Calculated properties

the reaction SiI3CH3* → SiI2CH3* + I* on Sc/Si-terminated ScSi(010) (axes c < a < b) by rev-vdW-DF2 (remark: it probably has a faster way to split; an earlier saddle may be higher; a reactant or product has no intact minimum) => length of the breaking Si-I bond in the transition state 3.85 angstrom, absolute value of the transition-state imaginary frequency, frozen slab 21 cm-1, net atomic Bader charges summed over the adsorbate in the transition state -1.46 e